Calculated properties

We ran r2SCAN meta-GGA on HgNiDy4 in F-43m and found that its shear elastic modulus is 28 GPa and its elastic modulus is 74 GPa.